Calculated properties

non-crystalline InGaZnO₄ formed by cooling at 270 kelvin per picosecond, In atom (with a share of the trapped electrons; neighbours O at 2.04, 2.14, 2.32 and 2.46 Å; nearest metal In at 2.84 Å; 3.39 Å from the defect) at interstitial H (charge -1; as a hydroxyl; nearest metals Ga at 2.3 Å, Ga at 2.3 Å, Zn at 2.4 Å, Zn at 2.5 Å and In at 3.2 Å) / r2SCAN meta-GGA (remark: a learned potential made the glass; metals trap two of the electrons, and in HSE06 such forms are almost never as stable as charge +1; includes a lasting rearrangement of the glass) / gain of s electrons in the atom's sphere (relative to the same atom without the defect): 0.17